Calculated properties

1. MoSi2N4 (P63/mmc, no. 194): DFT-HSE06 theoretical VBM–CBM gap 2.24 eV [measured: MoSi2N4 (P-6m2): band gap = 1.94 eV (film, 2D layer grown by CVD)]
2. cesium nickel arsenide (Cs5NiAs2) (P-3m1, no. 164): DFT-r2SCAN theoretical VBM–CBM gap 0.00 eV